DFT results

| Compound | Space group | Case | Functional | Remark | Result |
|---|---|---|---|---|---|
| tetragonal Cs2SrV4O12 | P4/mmm | (100) facet, outermost layer a half layer of CsSr, subsurface 4 O, from the bulk band edges | HSE | - | E_vac − E_VBM 5.57 eV |
| orthorhombic BaPbSi2O6 | Cmcm | (130) facet, outermost layer 2 O (out of Si2O2), subsurface O, 2 Si (out of Si2O2) and Pb, from the bulk band edges | HSE | - | E_vac − E_VBM 6.93 eV |
| tetragonal MgIr2O6 | P42/mnm | (110) facet, outermost layer 2 O, subsurface O | r²SCAN | - | shift of the outer O atoms toward the vacuum, relative to the slab midplane 0.07 Å |
| monoclinic SrCuSbOSe2 | P21/m | N_O | r2SCAN with HSE06 band edges | - | acceptor ionization energy (0/-1) 0.06 eV; trap depth Ec − Et (0/-1) 1.81 eV |
| trigonal AlSiP | P3m1 | Ge_P, site 1c at 2/3 1/3 0.42 | r2SCAN with HSE06 band edges | - | emission FWHM at 300 K for electron capture in charge state 0 0.22 eV |
| AlN | - | Hf_Al–Si_Al center | r²SCAN | - | binding energy (energy released on pairing) for (Hf_Al-Si_Al) (q = +2) formed from Hf_Al (q = +1) + Si_Al (q = +1) -0.49 eV; binding energy (energy released on pairing) for (Hf_Al-Si_Al) (q = +1) formed from Hf_Al (q = 0) + Si_Al (q = +1) 0.09 eV; binding energy (energy released on pairing) for (Hf_Al-Si_Al) (q = 0) formed from Hf_Al (q = -1) + Si_Al (q = +1) 0.87 eV |
| SrGd1.75Y0.25O4 | Pnma | random alloy | r²SCAN | - | alloy formation energy relative to the end members 0.5 meV per atom; Ω (regular solution model) 0.017 eV per shared site; net spin magnetic moment per atom 0.00 μB per atom; density 7.07 g/cm³; departure of the cell volume from Vegard's law (positive if larger) 0.0 % |
| monoclinic Cu2RuO5 | C2/m | (10-1) facet, outermost layer O, subsurface O | r²SCAN | - | on-site magnetic moment μ of the outermost Cu atoms 0.50 Bohr magnetons; on-site magnetic moment μ of the outermost Ru atoms 0.57 Bohr magnetons |
| monoclinic BaGe2F6 | C2/c | (11-1) facet, outermost layer F, subsurface F (out of GeF), Ge (out of GeF) and F, from the bulk band edges | r²SCAN | - | E_vac − E_VBM 6.79 eV |
| PdF2 | Pa-3 | (100) surface, ending in F over Pd | r²SCAN | - | bulk CBM minus lowest unoccupied surface-state energy 0.88 eV; mean in-plane tensile surface stress 1.7 N/m |
| cubic TiFeRhAl | F-43m | H_i | r2SCAN with HSE06 band edges | - | trap level Et − Ev (+1/0) 1.29 eV; donor ionization energy (+1/0) 0.00 eV |
| ZrCuSiAs-type LaZnAsO | P4/nmm | (101) facet, outermost layer As, subsurface ZnO, from the bulk band edges | r²SCAN | - | E_vac − E_VBM 4.60 eV |
| GaN | - | Sc_Ga–Zn_Ga center | r²SCAN | - | binding energy (energy released on pairing) for (Sc_Ga-Zn_Ga) (q = 0) formed from Sc_Ga (q = 0) + Zn_Ga (q = 0) 0.01 eV; binding energy (energy released on pairing) for (Sc_Ga-Zn_Ga) (q = -1) formed from Sc_Ga (q = 0) + Zn_Ga (q = -1) 0.04 eV |
| B-type Dy2O3 | - | (100) facet, outermost layer DyO, subsurface O, from the bulk band edges | HSE | 4f levels left out | E_vac − E_VBM 5.30 eV |
| monoclinic BaCr(PO4)2 | C2/m | - | r²SCAN | - | formation enthalpy -2.63 eV per atom |
| KBOF2 | P21/c | self-trapped electron | r²SCAN | no self-trapped carrier was found | trapping energy 0.00 eV |
| monoclinic ZrO2 | P21/c | Al_Zr–C_O center | HSE | - | metastable trap level Et − Ev (+4/+3) 1.27 eV; metastable trap depth Ec − Et (+4/+3) 3.94 eV; metastable trap level Et − Ev (+1/0) 3.98 eV; metastable donor ionization energy (+1/0) 1.23 eV; metastable acceptor ionization energy (0/-1) 3.69 eV; metastable trap depth Ec − Et (0/-1) 1.52 eV |
| monoclinic C2H6BaN4O5 | P21/c | - | r2SCAN+rVV10 | - | single-layer electron affinity 1.49 eV; out-of-plane distance between a layer's outermost nuclei 7.37 Å; repeat distance per layer in the bulk 6.46 Å; nearest atom-pair distance across the interlayer gap 1.70 Å |
| MoN2 | P63/mmc | (10-10) surface, ending in Mo over 4 N | r²SCAN | - | shift of the outer Mo atoms toward the vacuum, relative to the slab midplane -0.12 Å |
| diamond (C) | - | As_C–Mg_C center | HSE | - | binding energy (energy released on pairing) for Fermi level at the valence band maximum 1.39 eV; binding energy (energy released on pairing) for Fermi level in the middle of the gap 2.42 eV; binding energy (energy released on pairing) for Fermi level at the conduction band minimum 1.89 eV; binding energy (energy released on pairing) for neutral pair from neutral constituents 5.41 eV |
| monoclinic Sr3W2O9 | C2/c | (001) facet, outermost layer Sr, subsurface 3 O, from the bulk band edges | r²SCAN | - | EA 2.24 eV |
| monoclinic Ba2LaBiO6 | C2/m | (100) facet, outermost layer 2 O, subsurface LaBi, from the bulk band edges | HSE | - | E_vac − E_VBM 5.86 eV |
| CaVO3 | C2/m | (11-1) surface, ending in half a plane of CaO over O | r²SCAN | - | work function φ 4.20 eV |
| PrTi2Al20 | Fd-3m | (111) surface, ending in Pr over 3 Al | r²SCAN | - | work function φ 3.66 eV |